DFT results

Calculations on Ti3RuZn2 in I4/mmm (I4/mmm order with 67% unlike pairs) with r2SCAN meta-GGA yield a ΔE relative to the P4/mmm configuration of 44.85 meV per atom. Calculations on tetragonal Fe3AlSiGe in P4/nmm with DFT-LDA (remark: doubtful: it includes the strain energy of another functional's geometry) yield a ΔE relative to the P4/mmm configuration of -0.924 meV per atom. With RPA@r2SCAN, we obtain for InZrN2 in R-3m a ΔE relative to the P4/mmm configuration of 33.41 meV per atom. With RPA@r2SCAN, we obtain for rhombohedral CaSnS2 in R-3m a ΔE relative to the P4/mmm configuration of 50.77 meV per atom.